PBE+rVV10L predicts that MgO2Sn (space group Pm, monoclinic) has a calculated smallest direct gap of 1.874 eV.
HSE06 predicts that AlInO3 (space group R3c, rhombohedral) ((11-20)-plane biaxial strain: +4.5%) has a calculated smallest direct gap of 3.759 eV.
PBEsol gives Ni (space group Fm-3m) an a of 3.463 Å, a ρ_calc of 9.386 g/cm^3 and a mean nearest-neighbour (NN) spacing of 2.449 Å. Experimentally, it has a = 3.524 Å (fcc) and a density of 8.902 g/cm³ (cubic close-packed, 298 K).
PBEsol gives Co5NiTi4 (space group P4/mmm, tetragonal) ((110)-plane biaxial strain: +0.5%) a spin polarization around the Fermi energy of -16.63 %, an energy relative to the unstrained structure of 0.722 meV atom⁻¹ and an avg. in-plane stress (+ = tension) of 1.736 GPa.
r2SCAN predicts that Hf2ZrCN2 (space group C2/m) (Immm order) (remark: doubtful: it includes the strain energy of another functional's geometry) has a relative energy E_rel (reference: C2 ordering) of 1.719 meV atom⁻¹.
PBE predicts that a freestanding sheet of MoS4W (uniaxial strain εyy = +1.5%, y in-plane and ⊥ shortest lattice vector) has an ionization potential (IP) of 5.8 eV.
PBEsol predicts that GeHfO4 (space group Cmmm, orthorhombic) (remark: doubtful: it includes the strain energy of another functional's geometry) has a ΔEf of -2.6 eV/atom.
PBEsol predicts that Ta3Nb4TiC4 (space group P3m1) has a ΔEf of -0.6 eV/atom.